First-principles data

Within ωB97M-V/SMD//B3LYP-D4, the second transition state in the aqueous cleavage of the Zn-O bond of Zn(OH)(H2O)2-OZn(OH)(H2O)2 (a cluster model of an oxide of In, Ga, Zn or Sn, such as IGZO or ITO) by two HF (3 further explicit waters, etchant at 1 mol/L, its parts already together, a path on which the metal first binds the new group; at this point: Zn-F forms) is found to have a Zn(central)–O(leaving) Wiberg index of 0.17, a central Zn atomic charge (IAO) of 1.56 e, an IAO charge q(O) of the leaving atom of -1.08 e and a WBI of the forming Zn–F bond of 0.04.

Within ωB97M-V/SMD//B3LYP-D4, the second intermediate in the aqueous cleavage of the Zn-O bond of Zn(OH)(H2O)2-OSn(OH)3 (a cluster model of an oxide of In, Ga, Zn or Sn, such as IGZO or ITO) by H2O2 (keeping its O-O bond) (3 further explicit waters, etchant at 1 mol/L, a path on which the metal first binds the new group; at this point: with the bond whole and a new group other than water on the metal) is found to have a Zn(central)–O(leaving) Wiberg index of 0.15, a central Zn atomic charge (IAO) of 1.56 e and an IAO charge q(O) of the leaving atom of -0.99 e.